Computed values

At the r2SCAN level, aluminum at the Σ17 (530) symmetric grain boundary with tilt axis [001] in body-centred cubic molybdenum (areal solute density 1.15 atoms/nm²) (remark: this method missed its lab check) shows a segregation energy from its most stable site in bulk Mo (negative if bound) (most stable site) of -0.16 eV.

According to PBEsol, S diffusion along the coincidence interface of Mo(001) with TiN(001) (near-coincidence 8:9 cell, rotated through 45°, TiN layer under -0.7% and -0.7% in-plane strain) (remark: the same calculation in r2SCAN missed its lab check; an idealized interface) has a segregation energy from its most stable site in bulk Mo (negative if bound) of -2.38 eV.

According to r2SCAN, Cl diffusion along the coincidence interface of Mo(110) with N-terminated WC-type TaN(0001) (matched at 15:14 surface cells, rotated by 0.4°, TaN strained by 1.4% and -0.7%) (remark: this method missed its lab check; an idealized interface) has a segregation energy from its most stable site in bulk Mo (negative if bound) of -1.52 eV.

At the RPBE level, F diffusion along the coincidence interface of Mo(110) with Si-terminated 3C-SiC(111) (near-coincidence 6:5 cell, rotated through 19.5°, SiC layer under 2.3% and 0.2% in-plane strain) (remark: the same calculation in r2SCAN missed its lab check; an idealized interface) shows a segregation energy from its most stable site in bulk Mo (negative if bound) of -2.45 eV.

At the r2SCAN level, O diffusion along the coincidence interface of Mo(110) with N-terminated wurtzite AlN(000-1) (near-coincidence 6:5 cell, rotated through 19.5°, AlN layer under 1.4% and -0.6% in-plane strain) (remark: this method missed its lab check; an idealized interface) shows a segregation energy from its most stable site in bulk Mo (negative if bound) of -2.49 eV.